Simulation summary

N12 predicts that orthorhombic GaH3 in Immm (lattice fixed to that of AlH3) has a DOS within ~0.2 eV of EF of 0.123 states/eV per atom. SevenNet-0 (machine-learned potential) predicts that rhombohedral ZnK2Cs2As2 in R-3m has a V/N of 43.5 Å³ per atom. AM05 gives LaBiO2Br2 in P4mm a calculated minimum direct energy gap of 2.356 eV. DFT-r2SCAN gives HgIn4Sb4Se in R3m a V/N of 34.2 Å³ per atom. DFT-HSE06 gives tetragonal MgZn2Rh4Ti in P4/mmm (remark: doubtful: it includes the strain energy of another functional's geometry) a formation energy from the elements of -0.82 eV/atom. PBEsol+SOC predicts that rhombohedral AlGa3N3P in R3m ((0001) plane strained biaxially by +2%, remaining dimensions unchanged) has a calculated bandgap of 0.30 eV. DFT-HSE06 predicts that orthorhombic Al2PtTa in Cmmm has a DOS within ~0.4 eV of EF of 0.360 states/eV per atom and a maximum zone-centre phonon frequency ω_max of the modelled cell of 346.6 cm^-1. rMS-RPBEl gives rhombohedral HfLaAs2 in R-3m a V/N of 23.8 Å³ per atom. CAM-B3LYP gives rhombohedral InSc3Cd2O8 in R-3m a calculated bandgap of 7.11 eV. DFT-PBEsol predicts that ZnPd2Al4 in Cmmm has a bulk elastic modulus of 126 GPa. DFT-r2SCAN predicts that trigonal W2VTa3C3 in P3m1 has a V/N of 12.9 Å³ per atom. optPBE-vdW predicts that monoclinic Zr2PSeS in P2/m has a DOS within ~0.4 eV of EF of 0.334 states/eV per atom, an arithmetic mean of the Voigt and Reuss shear moduli of 25.66 GPa, a VRH Young's modulus of 64.07 GPa, a maximum zone-centre phonon frequency ω_max of the modelled cell of 369.6 cm^-1, an enthalpy of mixing ΔH_mix from the R-3m end members Zr2PS2 and Zr2PSe2 of 0.155 meV per atom and a Poisson's ratio νH in the Hill approximation of 0.248.